Simulation summary

Compound, Space group, Theory, Volume [Å3/atom]
In7Si, R3m, r2SCAN meta-GGA, 25.2